- the gas-phase dissociation Sc(NH2)(OEt)2 → Sc(NH2)(OEt) + OEt: PBE0-D3(BJ)//ωB97X-D3(BJ) (remark: not checked against measurements; a structure keeps a stray imaginary mode) bond dissociation energy at 0 K 4.78 eV
- (111)-oriented germanium in which every top surface atom carries one H atom, etch step (*Ge)SiI3 + H2O(g) → *GeH + SiI3(OH)(g) (H2O breaking the last Si-Ge back bond), 1.25 nm² surface cell: transition-state theory on rev-vdW-DF2//r2SCAN+rVV10 (remark: r2SCAN+rVV10 missed its lab check on barriers) log10 of the rate of crossing the barrier in s⁻¹ (from the gas at 1 Torr, per free site, 25 °C) -20.9, log10 of the rate of crossing the barrier in s⁻¹ (from the gas at 1 Torr, per free site, 250 °C) -11.0, log10 of the rate of crossing the barrier in s⁻¹ (from the gas at 1 Torr, per free site, 600 °C) -5.6, log10 of the rate constant of crossing the barrier in s⁻¹ (from the adsorbed state, 25 °C) -15.3, log10 of the rate constant of crossing the barrier in s⁻¹ (from the adsorbed state, 250 °C) -4.4
- wurtzite GaN, Mn–H complex (Mn_Ga–H_i), charge +1, spin 2, about Cs symmetry, nucleus: Ga with 4 N at 1.93 to 1.95 Å, 3.32 Å from the atom with the most spin, mean of 2 alike: DD-PBE0 on HSE06 geometries quadrupole coupling eQVzz/h of ⁶⁹Ga -5.60 MHz, net spin on the atom (in its Voronoi cell) 0.011 electrons
- amorphous oxide with a metal composition of In:Ga:Zn = 2:1:2, 11 O atoms (those within 4 Å of the defect) at an O vacancy (charge +2; the missing O was bonded to 2 In and 1 Zn; nearest metals In at 2.2 Å, In at 2.3 Å, Zn at 2.5 Å, Zn at 2.9 Å and Ga at 3.5 Å): r2SCAN (remark: not checked against measurements; a learned potential made the glass; without the cell's charged background, about 0.2 eV higher per unit of positive charge) mean initial-state O 1s binding-energy shift (relative to the same atoms without the defect) 0.48 eV
- rhodium (111) surface, bare before adsorption, with 1.3 × 10¹⁴ N atoms/cm² adsorbed, reaction NH3(g) → N(surface) + 3/2 H2(g), 0.75 nm² surface cell: RPBE//r2SCAN+rVV10 (remark: r2SCAN+rVV10 missed its lab check; its electronic state is in doubt; r2SCAN+rVV10's magnetism here may be an artefact) mean reaction energy (from zero up to this coverage) 0.78 eV
- amorphous oxide with a metal composition of In:Ga:Zn = 3:2:1, H atom (of a hydroxyl; nearest O at 1.000 and 1.67 Å; its O has Ga at 1.90 Å (which has 4 O), Zn at 2.00 Å (5 O)) at interstitial H (charge +1; as a hydroxyl; nearest metals Ga at 2.2 Å, Ga at 2.4 Å, Zn at 2.5 Å, In at 3.0 Å and In at 3.0 Å): r2SCAN (remark: such values missed their lab check, which had only other elements; a learned potential made the glass) quadrupole coupling C_Q of ²H 0.191 MHz, field-gradient asymmetry η 0.15
- Mn_Si substitution at the coincidence-site-lattice interface between tetragonal MoSi2(110) and β-Si3N4(0001), one impurity atom per 0.53 nm², near-coincidence match of 3:1 surface cells, in-plane rotation 29.9°, misfit accommodated by straining Si3N4 3.1% and 2.8%: r2SCAN (remark: this method missed its lab check; an idealized interface, with no sites tried inside the Si3N4; the fracture surfaces are metastable; includes a transfer of charge that parted faces wouldn't have) Rice-Wang change in the work of separation per solute atom (negative if embrittling) (solute on the Si3N4 fracture surface) -0.17 eV, change in the work of separation per area (solute on the Si3N4 fracture surface) -0.05 J/m²
- zinc-blende InP (F-43m, no. 216), P–P complex (P_In–P_In), charge 0, C1 symmetry, local vibrational mode: the 10th highest of 15 found about its light atoms, mostly of atoms other than the defect's P and P, in a phonon gap: r2SCAN (remark: its lab check passed, but had no case like this; further local modes may be missing) harmonic wavenumber 260 cm-1
- reaction SiN(C(CH3)(NCH3))(CH3)* → Me-amd* + Si* on Ni/Si-terminated NiSi(010) (axes b < a < c), Me-amd: N,N'-dimethylacetamidinate: rev-vdW-DF2 (remark: not checked against measurements) reaction energy (each species adsorbed separately) -0.44 eV
- gas-phase protolysis Ta(N(CH3)2)5 + HCOOH → Ta(N(CH3)2)4(HCOO) + HN(CH3)2: r2SCAN-D4//ωB97X-D3(BJ) (remark: the same calculation in ωB97M-V missed its lab check on transition metals' reaction enthalpies) reaction enthalpy at 298 K -103.9 kJ/mol
- amorphous ternary oxide containing gallium and zinc in a mole ratio of 5 to 1, O atom (bonded to 3 Ga; 2.64 Å from the defect) at an O vacancy holding one H (charge +1; as H on metal; the missing O was bonded to 2 Ga and 1 Zn; nearest metals Ga at 1.7 Å, Zn at 2.0 Å, Ga at 2.5 Å, Ga at 2.8 Å and Ga at 3.2 Å): LAK on r2SCAN geometries (remark: such values missed their lab check; a learned potential made the glass) quadrupole coupling C_Q of ¹⁷O 5.83 MHz
- slab of Si0.5Ge0.5(100) with OH and H bonded to the Si and Ge atoms of each dimer, respectively, on alternating sides of the row, etch step (*Ge)2(*GeH)Si(OH) + HBr(g) → (*Ge)(*GeH)SiBr(OH) + *GeH (HBr breaking the Si-Ge back bond), at the Si atom initially bonded to one O (1.66 Å) and three Ge (2.39, 2.39, 2.46 Å), 2.39 Å bond cleaved, 1.22 nm² surface cell: RPBE//r2SCAN+rVV10 (remark: r2SCAN+rVV10 missed its lab check on barriers; one random arrangement of the alloy) activation barrier (from the adsorbed state) 1.05 eV, transition-state energy (relative to the separated reactants) 0.95 eV, reverse barrier 0.57 eV, overall barrier (largest rise from any state to a later one) 1.05 eV